First-principles data

process NH3 + SiF2(OH)(OSiH3) → SiF2(OH)(NH2) + SiH3(OH) in the aqueous phase, 1 M in pure H2O, no dissociation, no explicit solvent waters / r²SCAN-D4/SMD//B3LYP-D4 (remark: checked against only a few measurements) / Gibbs energy of reaction at 25 °C: 40.1 kJ/mol
process CH3C(O)OOH + GeH3(GeH3) → CH3COOH + GeH3(OGeH3) in the aqueous phase, 1 M in pure H2O, no dissociation, no explicit solvent waters / r²SCAN-D4/SMD//B3LYP-D4 (remark: checked against only a few measurements) / Gibbs energy of reaction at 25 °C: -333.1 kJ/mol